Computed values

- Cu2CoO2 [Cccm]: r2SCAN+U density 4.39 g/cm³, energy above competing phases 135 meV/atom
- CuB2O4 [I-4]: r2SCAN+U density 4.31 g/cm³, energy above competing phases 80 meV/atom [experiment: CuB2O4 (I-42d): density 3.86 g/cm³ (powder)]
- La2ZrO5 [C2/m]: r²SCAN density 5.76 g/cm³, cohesive energy 7.21 eV/atom
- Bi [P-3m1]: r2SCAN+rVV10 density 9.09 g/cm³, energy above competing phases 60 meV/atom, cohesive energy 2.46 eV/atom, states at Fermi level 0.19 per eV per atom [experiment: Bi (R-3m): cohesive energy 2.16 eV per atom (heat of atomization); Bi (native bismuth, R-3m): density 9.8 g/cm³]
- NiAl3SiN5 [R3m]: r²SCAN density 3.70 g/cm³, energy above competing phases 211 meV/atom, cohesive energy 5.47 eV/atom, states at Fermi level 0.15 per eV per atom
- AuInHfF6 [P-42m]: r²SCAN density 6.08 g/cm³, energy above competing phases 173 meV/atom, cohesive energy 4.89 eV/atom
- TaAsTe [Immm]: r²SCAN density 10.01 g/cm³, energy above competing phases 102 meV/atom, cohesive energy 4.74 eV/atom, states at Fermi level 0.45 per eV per atom
- ZnTi2GeS6 [Cm]: r2SCAN+rVV10 density 3.59 g/cm³, energy above competing phases 131 meV/atom, cohesive energy 4.44 eV/atom, states at Fermi level 0.06 per eV per atom